| formula | system | theory | remark | log10(k_obs/s⁻¹) under pseudo-first-order conditions, 100 Pa co-reactant, 200 °C | log10(k_obs/s⁻¹) under pseudo-first-order conditions, 100 Pa co-reactant, 300 °C | log10(k_obs/s⁻¹) under pseudo-first-order conditions, 100 Pa co-reactant, 400 °C |
|---|---|---|---|---|---|---|
| gas-phase reaction Sn(iPr)(NMe2)3 + H2O → Sn(NMe2)3(OH) + C3H8 | - | transition-state theory on r2SCAN-D4//PBE0-D3(BJ) | not checked against measurements; the barrier from the reactants' complex may be much higher | -10.6 | -8.2 | -6.6 |
| gas-phase reaction Ti(OiPr)4 + NH3 → Ti(NH2)(OiPr)3 + iPrOH | - | transition-state theory on PBE0-D3(BJ) | not checked against measurements; the saddle lies below the separated products; the barrier from the reactants' complex may be much higher | -3.9 | -2.8 | -2.0 |
| the gas-phase reaction Mo(NEt2)6 + NH3 → Mo(NH2)(NEt2)5 + HNEt2 | - | transition-state theory on PBE0-D3(BJ) | not checked against measurements; a species has a lower, rearranged form; the barrier from the reactants' complex may be much higher | -31.6 | -25.8 | -21.7 |
| gas-phase reaction Ru(allyl)2(cod) + NH3 → Ru(allyl)(NH2)(cod) + propene | cod: 1,5-cyclooctadiene | transition-state theory on PBE0-D3(BJ) | not checked against measurements; the barrier from the reactants' complex may be much higher | -13.2 | -10.3 | -8.3 |
| gas-phase reaction SiMe3(NMe2) + H2O → SiMe3(OH) + HNMe2 | - | transition-state theory on r2SCAN-D4//PBE0-D3(BJ) | not checked against measurements; the barrier from the reactants' complex may be much higher | -6.2 | -4.8 | -3.8 |
| gas-phase reaction Pt(acac)2 + HF → PtF(acac) + Hacac | acac: acetylacetonato | transition-state theory on CCSD(T)//PBE0-D3(BJ) | not checked against measurements; the saddle lies below the separated products; a lower saddle may have been missed; the barrier from the reactants' complex may be much higher | -12.3 | -8.2 | -5.6 |
| the gas-phase reaction Fe(iPr-amd)2 + NH3 → Fe(NH2)(iPr-amd) + HiPr-amd | iPr-amd: N,N'-diisopropylacetamidinato | transition-state theory on PBE0-D3(BJ) | not checked against measurements; the saddle lies below the separated products; the reactants first form a complex; the barrier from the reactants' complex may be much higher | 1.1 | 2.8 | 3.4 |
| gas-phase reaction MoI3 + SiH4 → MoHI2 + SiH3I | - | transition-state theory on ωB97M(2)//PBE0-D3(BJ) | not checked against measurements; the saddle lies below the separated products; oxidative addition wasn't searched | -2.8 | -1.8 | -1.1 |